Simulation summary

Formula	System	Method	Remark	Result
surface reaction N2H4(ads) → 2 NH2(ads) on Ru(0001) with CH2CHCH2 preadsorbed at a coverage of 2.9 nm⁻²	1.02 nm² cell	rev-vdW-DF2	this method missed its lab check on clean surfaces' barriers	activation barrier from the adsorbed reactant 0.32 eV; reverse activation barrier from the separately adsorbed products 2.29 eV; energy of the transition state less that on the clean surface, both relative to the gas 0.61 eV
surface reaction HCOOH_ads → HCOO_ads + H_ads on Rh(211) with 2.8 × 10¹⁴ cm⁻² of preadsorbed CH2CHCH2	1.07 nm² cell	rev-vdW-DF2	this method missed its lab check on clean surfaces' barriers	activation barrier from the adsorbed reactant 0.26 eV; reverse activation barrier from the separately adsorbed products 1.08 eV; energy of the transition state less that on the clean surface, both relative to the gas 0.30 eV
reaction SiH3Cl* → SiH3* + Cl* on Si-terminated tetragonal MoSi2(112) precovered with 4.0 N(CH3)2 per nm²	1.24 nm² cell	rev-vdW-DF2	this method missed its lab check on clean surfaces' barriers; the barrier may be too low, as DFT didn't follow the whole path	activation barrier from the adsorbed reactant 1.47 eV; energy of the transition state relative to the gas-phase reactant 1.16 eV
CH2NH(ads) → CH2(ads) + NH(ads) on Al-terminated ZrAl3-type ZrAl3(110)	-	r2SCAN+rVV10//rev-vdW-DF2	the same calculation in rev-vdW-DF2 missed its lab check	activation barrier from the adsorbed reactant 1.00 eV; energy of the transition state relative to the gas-phase reactant -0.92 eV
SiH3N(CH3)2* → N(CH3)2* + SiH3* on silicon-terminated C54-TiSi2(111) with 1.7 preadsorbed C6H6/nm²	1.82 nm² cell	r2SCAN+rVV10//rev-vdW-DF2	the same calculation in rev-vdW-DF2 missed its lab check on clean surfaces' barriers; the barrier may be too high, as the path starts above the reactants' lowest state	activation barrier from the adsorbed reactant 0.40 eV
reaction Co(acac)2* → Co(acac)* + acac* on Si-terminated CoSi2(111) precovered with 2.7 N(CH3)2 per nm²	1.49 nm² cell, acac: acetylacetonate	optB88-vdW//rev-vdW-DF2	the same calculation in rev-vdW-DF2 missed its lab check on clean surfaces' barriers	activation barrier from the adsorbed reactant 0.17 eV; energy of the transition state relative to the gas-phase reactant -1.72 eV; energy of the transition state less that on the clean surface, both relative to the gas -0.38 eV
the reaction TiCp2(NH)* → TiCp(NH)* + (Cp)* on N/Ti-terminated TiN(100)	-	rev-vdW-DF2	this method missed its lab check	activation barrier from the adsorbed reactant 0.31 eV
reaction Al(C2H5)(EtCp)* → Al(EtCp)* + C2H5* on Al-terminated Ni2Al3(10-11)	-	RPBE//rev-vdW-DF2	an adsorbate's ring lies on the surface, and has nearly left its metal; the barrier may be too low, as DFT didn't follow the whole path; the barrier may be far too high, as the path may not begin at the reactant's lowest pose	activation barrier from the adsorbed reactant 0.49 eV
the reaction Hf(NH2)Cp2Cl2* → Hf(HCl)Cp2(NH)Cl* on Hf/N-terminated HfN(100)	-	RPBE//rev-vdW-DF2	an adsorbate's ring lies on the surface, and has nearly left its metal; the path's real top is probably higher; only an estimate, as no saddle converged	activation barrier from the adsorbed reactant 2.61 eV
surface reaction OH(ads) → H(ads) + O(ads) on Ir(100)	-	rev-vdW-DF2	this method missed its lab check	activation barrier from the adsorbed reactant 0.84 eV
elementary step *CH3CHCH3 → *CH3CCH3 + *H on the Ni/Si-terminated (010) facet of NiSi in the cell setting with b < a < c	-	RPBE//rev-vdW-DF2	-	activation barrier from the adsorbed reactant 1.27 eV
decomposition of C2H5* to CH3CH* + H* over aluminum-terminated Al3Ti(110) with preadsorbed carbon (10.7 atoms/nm²)	1.4 nm² cell	RPBE//rev-vdW-DF2	the surface itself rearranges; the layer rearranges into a lower form than its reference; the layer has a lower arrangement that the search missed; the barrier may be too high, as the path starts above the reactants' lowest state; counts from the reactant's rearranged layer; the top may be too high, as its layer is in a higher form than the reactant's; may include a further rebuilding of the surface	activation barrier from the adsorbed reactant 2.21 eV
Ru(CH3)Cl(CO)3(ads) → RuCl(CO)3(ads) + CH3(ads) on mixed-terminated (Al/Ru) RuAl(110)	-	RPBE//rev-vdW-DF2	-	activation barrier from the adsorbed reactant 0.99 eV
dissociation of adsorbed AlI3 into adsorbed AlI2 and I on CO-precovered Al/Ni-terminated NiAl(110) (8.5 CO/nm²)	0.94 nm² cell	rev-vdW-DF2	this method missed its lab check on clean surfaces' barriers	activation barrier from the adsorbed reactant 0.67 eV
the reaction Zn(C2H5)2* → Zn(C2H5)* + C2H5* on Mo(110) precovered with 8.0 Cl per nm²	1.12 nm² cell	RPBE//rev-vdW-DF2	the layer rearranges into a higher form than its reference, and a lower one may exist; the saddle has no imaginary mode on a rigid slab; the reactant is unbound in this method, so this means little	activation barrier from the adsorbed reactant 0.31 eV
Si2Cl6* → 2 SiCl3* over Cl-covered, Si-terminated TaSi2(10-12) at an Cl density of 7.9 nm⁻²	1.53 nm² cell	rev-vdW-DF2	this method missed its lab check on clean surfaces' barriers; the surface itself rearranges; the layer rearranges into a lower form than its reference; an adsorbed state may be short-lived; the barrier may be too high, as the path starts above the reactants' lowest state; counts from the reactant's rearranged layer; the top may be too high, as its layer is in a higher form than the reactant's; may include a further rebuilding of the surface; DFT didn't follow the whole path	activation barrier from the adsorbed reactant 2.65 eV